Computed values

At the the Boltzmann equation for a metal (on r2SCAN's electron-phonon coupling, with PBEsol's spin-orbit correction) level, Na₂AgSb₂ [#12] shows an electronic mean free path ℓ at T = 300 K from r²SCAN, with any spin–orbit coupling correction included of 7.1 nm, a r2SCAN electron-phonon resistivity at 300 K, SOC-corrected where applicable of 46.60 μΩ·cm, a ρ(300 K) for 8 nm × 8 nm wire (r2SCAN, SOC-corrected where applicable) of 51.8 μΩ·cm, a Drude relaxation time at 300 K (r2SCAN, with any spin-orbit correction) of 12.5 fs, a ratio of the resistivity along the least conductive direction to that along the most conductive of 3.09 and a lowest principal resistivity ρ_min at 300 K (phonon scattering only) of 31.43 μΩ·cm.

At the the Boltzmann equation for a metal (on r2SCAN's electron-phonon coupling, with PBEsol's spin-orbit correction) level, Sc₄Sb₃Se [#65] shows an electronic mean free path ℓ at T = 300 K from r²SCAN, with any spin–orbit coupling correction included of 11.5 nm, a r2SCAN electron-phonon resistivity at 300 K, SOC-corrected where applicable of 22.50 μΩ·cm, a ρ(300 K) for 8 nm × 8 nm wire (r2SCAN, SOC-corrected where applicable) of 38.4 μΩ·cm, an electron mean free time in the Drude model at 300 K of 18.2 fs, a r2SCAN electrical resistivity anisotropy ratio (max/min, including any SOC correction) of 1.07 and a lowest principal value of ρ_e-ph at 300 K from r2SCAN with any correction for spin-orbit interaction of 21.56 μΩ·cm.

At the phonons alone in r2SCAN, at 300 K level, Rb₄O [#13] (remark: relaxed again to a volume 9% larger than its try's) shows an electronic mean free path ℓ at T = 300 K from r²SCAN, with any spin–orbit coupling correction included of 27.0 nm and a r2SCAN electron-phonon resistivity at 300 K, SOC-corrected where applicable of 18.96 μΩ·cm.

At the phonons alone in r2SCAN, at 300 K level, ScO [#59] shows an electronic mean free path ℓ at T = 300 K from r²SCAN, with any spin–orbit coupling correction included of 8.7 nm and a r2SCAN electron-phonon resistivity at 300 K, SOC-corrected where applicable of 41.00 μΩ·cm.

According to the Boltzmann equation for a metal (on r2SCAN's electron-phonon coupling, with PBEsol's spin-orbit correction), Ti₂TlC [#166] has an electronic mean free path ℓ at T = 300 K from r²SCAN, with any spin–orbit coupling correction included of 12.0 nm, an electron-phonon resistivity ρ_e-ph at T = 300 K of 15.36 μΩ·cm, a ρ(300 K) for 8 nm × 8 nm wire (r2SCAN, SOC-corrected where applicable) of 22.3 μΩ·cm, a Drude relaxation time at 300 K (r2SCAN, with any spin-orbit correction) of 22.4 fs, a r2SCAN electrical resistivity anisotropy ratio (max/min, including any SOC correction) of 3.45 and a lowest principal value of ρ_e-ph at 300 K from r2SCAN with any correction for spin-orbit interaction of 11.72 μΩ·cm.

According to the Boltzmann equation for a metal (on r2SCAN's electron-phonon coupling, with PBEsol's spin-orbit correction), hcp Hf [P63/mmc] has an electronic mean free path ℓ at T = 300 K from r²SCAN, with any spin–orbit coupling correction included of 5.0 nm, a r2SCAN electron-phonon resistivity at 300 K, SOC-corrected where applicable of 31.19 μΩ·cm, a ρ(300 K) for 8 nm × 8 nm wire (r2SCAN, SOC-corrected where applicable) of 45.7 μΩ·cm, an electron mean free time in the Drude model at 300 K of 9.3 fs, a r2SCAN electrical resistivity anisotropy ratio (max/min, including any SOC correction) of 1.07 and a lowest principal value of ρ_e-ph at 300 K from r2SCAN with any correction for spin-orbit interaction of 29.80 μΩ·cm.

At the phonons alone in r2SCAN, at 300 K level, Sr₂N [#164] shows an electronic mean free path ℓ at T = 300 K from r²SCAN, with any spin–orbit coupling correction included of 49.6 nm and a r2SCAN electron-phonon resistivity at 300 K, SOC-corrected where applicable of 7.64 μΩ·cm.

According to phonons alone in r2SCAN, at 300 K, Sc4SiSe3 [I4/mmm] has an electronic mean free path ℓ at T = 300 K from r²SCAN, with any spin–orbit coupling correction included of 7.6 nm and a r2SCAN electron-phonon resistivity at 300 K, SOC-corrected where applicable of 23.32 μΩ·cm.